First-principles data

AlOF (P-6m2) by r2SCAN meta-GGA => electronic permittivity by r2SCAN 2.42